formula, system, method, result
the gas-phase reaction WF6 + Si(OH)(OSiH3)3 → W(OH)F5 + SiF(OSiH3)3, second reactant: a molecular model of a lone silanol; surface modeled: silica, ωB97X-D3(BJ), "W-O distance (new bond, first product) 1.83 Å; BO_Mayer(W–O) of the new bond in product 1 1.27; Hirshfeld atomic charge of tungsten in product 1 0.96 e; r_Si–F (new bond in product 2) 1.58 Å; Si–F Mayer bond order in the second product (new bond) 1.22; Si Hirshfeld charge (reaction site, product 2) 0.63 e"
the gas-phase protolysis WO(CH3O)F3 + CH3OH → WO(CH3O)2F2 + HF, -, ωB97X-D3(BJ), "W-O distance (new bond, first product) 1.86 Å; BO_Mayer(W–O) of the new bond in product 1 1.12; Hirshfeld atomic charge of tungsten in product 1 0.92 e; r_H–F (new bond in product 2) 0.93 Å; H–F Mayer bond order in the second product (new bond) 0.97"